Calculated properties

Compound, Symmetry, System, Theory, Result
Fe3Te4, R-3, (10-11) surface, RPBE, DFT (RPBE) adsorption energy for O* 1.83 eV; DFT (RPBE) adsorption energy for C* 2.12 eV; carbon adsorption energy minus oxygen adsorption energy calculated with the RPBE functional 0.30 eV
La6As5Te, C2/m, (10-1) surface, r2SCAN+rVV10, surface energy 0.75 J m⁻²